ZnO, (Cu<sub>Zn</sub> + V<sub>O</sub>) complex, charge +2, spin 1/2, about Cs symmetry, nucleus: Zn with 4 O at 1.96 to 2.02 Å, 3.09 Å from the atom with the most spin, mean of 2 alike / r2SCAN on HSE06 geometries / C<sub>Q</sub>(⁶⁷Zn) 6.74 MHz / net spin within the atom's Voronoi cell 0.002 electrons